First-principles data

| formula | system | method | remark | result |
|---|---|---|---|---|
| 4L GaS (stacking sequence AbbA CaaC BccB CbbC, from the bottom) | sites lettered from the bottom, anions in capitals | optB86b-vdW | not checked against measurements | lattice constant (fixed at the monolayer value) 3.592 Å; Δφ (electrostatic potential in vacuum, above minus below) 30.2 mV; vertical electric polarisation P_2D (upwards taken as positive) 0.267 pC/m |
| a bilayer of GaSe-type Ga2SSe (S-Ga-Ga-Se from the bottom) on GaSe sliding from AbbA BccB to AbbA CaaC stacking | sites lettered from the bottom, anions in capitals, strained to a common lattice | r2SCAN+rVV10 | not checked against measurements | in-plane lattice parameter a 3.706 Å; biaxial strain ε applied to the GaSe layer -1.19 %; biaxial strain of the GaSe-type Ga2SSe (S-Ga-Ga-Se from the bottom) layer 1.15 %; magnitude of the electrostatic potential step across a lone GaSe-type Ga2SSe layer on this lattice 0.219 V; change in the electrostatic potential step (top vacuum minus bottom vacuum) 18.7 mV; switchable 2D polarization (half the absolute change in out-of-plane dipole moment per unit area) 0.083 pC/m |
| bilayer of α-In2Se3-type Al2Se3 (fourfold side down) on α-In2Se3-type Al2Se3 (fourfold side up) sliding from AcBbA BaAcB to AcBbA CbBaC stacking | sites lettered from the bottom, anions in capitals | r2SCAN+rVV10 | not checked against measurements | lattice constant (fixed at the monolayer value) 3.748 Å; unsigned potential step across a free-standing α-In<sub>2</sub>Se<sub>3</sub>-type Al<sub>2</sub>Se<sub>3</sub> layer on this lattice 1.949 V; interlayer binding energy (in AcBbA CbBaC stacking) 14.86 meV/Å²; peak interlayer shear stress (out of AcBbA CbBaC stacking) 263 MPa |
| a 6-layer stack of WSe2 in AbA CaC BcB CaC AbA BcB stacking | sites lettered from the bottom, anions in capitals | LDA | not checked against measurements | lattice constant (fixed at the monolayer value) 3.252 Å; Δφ (electrostatic potential in vacuum, above minus below) -65.4 mV; vertical electric polarisation P_2D (upwards taken as positive) -0.579 pC/m |